First-principles data

MACE-MPA-0 (machine-learned potential) run on Y-Ag-Hg-Cd compound Y4AgHg2Cd (space group R-3m) finished: formation enthalpy = -0.43 eV per atom